Computed values

Crystal	Symmetry	System	Method	Calculated band gap [eV]
Ga2 Se1 Si1	I-42d, tetragonal	+4.5% shear strain between [100] and [001]	r²SCAN+D3(BJ)	1.08
Bi2 O10 Te3	C2/c, monoclinic	-	DSH	4.95